First-principles data

S substituting for Si at an undissociated screw dislocation in cubic silicon (space group Fd3̄m) (Burgers vector 1/2⟨110⟩, line along ⟨110⟩, core structure: glide set, reconstructed with a double period, one defect per 15.4 Å of line) was studied in HSE06 on r²SCAN geometries (remark: the same calculation in r2SCAN missed its lab check; the clean core has a lower form, which was corrected for), where its binding energy to the dislocation (positive if they attract, Fermi level 0.22 eV above the valence band) equals 0.96 eV and its binding energy to the dislocation (positive if they attract, Fermi level 0.95 eV above the valence band) equals 1.73 eV.

Be_i at the Ga-terminated core of the 90° Shockley partial in cubic gallium antimonide (space group F4̄3m) (Burgers vector 1/6⟨112⟩, line along ⟨110⟩, glide plane (111), core structure: glide set, with the double-period reconstruction, one defect per 17.3 Å of line) was studied in dielectric-dependent r²SCAN hybrid on r²SCAN geometries (remark: the same calculation in r2SCAN missed its lab check in Si; the core shifts or is rebuilt, so it depends on the defects' spacing; an electronic state is unsure), where its binding energy to the dislocation (positive if they attract, charge 0) equals 0.61 eV.

Within r2SCAN meta-GGA, Li_i at the C-terminated core of the 90° Shockley partial in cubic silicon carbide (space group F4̄3m) (Burgers vector 1/6⟨112⟩, line along ⟨110⟩, glide plane (111), core structure: glide set, with the double-period reconstruction, one defect per 12.3 Å of line) (remark: this method missed its lab check in Si) is found to have a binding energy to the dislocation (positive if they attract, charge +1) of 0.88 eV.

Within r2SCAN meta-GGA, Cu substituting for Ga at an undissociated screw dislocation in cubic gallium arsenide (space group F4̄3m) (Burgers vector 1/2⟨110⟩, line along ⟨110⟩, core structure: glide set, reconstructed with a double period, one defect per 16.0 Å of line) (remark: this method missed its lab check in Si) is found to have a binding energy to the dislocation (positive if they attract, Fermi level at mid-gap, charge 0 at the core and -2 in the bulk) of 0.56 eV, a binding energy to the dislocation (positive if they attract, charge 0) of 1.00 eV, a binding energy to the dislocation (positive if they attract, charge -1) of 0.66 eV and a binding energy to the dislocation (positive if they attract, charge -2) of 0.42 eV.

Within r2SCAN meta-GGA, C substituting for As at the As core of a 90° Shockley partial in cubic aluminum arsenide (space group F4̄3m) (Burgers vector 1/6⟨112⟩, line along ⟨110⟩, glide plane (111), core structure: glide set, with the double-period reconstruction, one defect per 16.1 Å of line) (remark: this method missed its lab check in Si; includes the potential of a charged line, which depends on the cell) is found to have a binding energy to the dislocation (positive if they attract, charge -1) of 0.98 eV.

Within HSE06 on r²SCAN geometries, B on Ge's site at the 90° Shockley partial in Ge (space group Fd-3m) (Burgers vector 1/6⟨112⟩, line along ⟨110⟩, glide plane (111), core structure: glide set, with the single-period reconstruction, one defect per 16.1 Å of line) (remark: the same calculation in r2SCAN missed its lab check in Si; an electronic state is unsure) is found to have a binding energy to the dislocation (positive if they attract, charge -1) of 0.41 eV.

Within RPBE on PBEsol geometries, Mo-site Re at an edge dislocation with b ∥ ⟨100⟩ in cubic molybdenum (space group Im3̄m) (b = ⟨100⟩, line direction ⟨011⟩, slip plane (011), defect spacing of 8.9 Å along the line) (remark: the same calculation in r2SCAN missed its lab check in other metals) is found to have a binding energy to the dislocation (positive if they attract) of 0.47 eV.

Ga-site Ti at a full basal ⟨a⟩ screw dislocation in hexagonal gallium nitride (space group P6₃mc) (Burgers vector 1/3⟨11-20⟩, line along ⟨11-20⟩, core structure: shuffle set, in the middle of a six-membered ring, one defect per 12.7 Å of line) was studied in r2SCAN meta-GGA (remark: this method missed its lab check in Si), where its binding energy to the dislocation (positive if they attract, charge +1) equals 0.57 eV.